crystal; symmetry; system; theory; remark; V/N [Å3/atom]
GdPt2Ge; Pnma; -; PBE+U; -; 18.9
SmLa; P4/mmm; -; DFT (PBEsol); -; 33.1
orthorhombic Pt3Zn3SnSb; Pmm2; -0.75% (100) biaxial strain; PET-MAD-S 1.6 (machine-learned potential); doubtful: it relaxed to a cell whose proportions differ from the given one's by over 8%; 17.1
In3Al2As2Sb3; R3m; -; DFT (PBE); -; 31.1